compound	system	method	remark	ΔE_seg from a substitutional site in bulk CuAl2 (negative = attractive) [eV]
S-for-Cu substitution at the metastable Σ5 (310)[001] STGB of θ-CuAl2	solute at the Cu site with the most free volume, 1 atom per 0.91 nm²	DFT-r2SCAN	not checked against measurements; the solute relaxes over 1 Å off that site	-1.47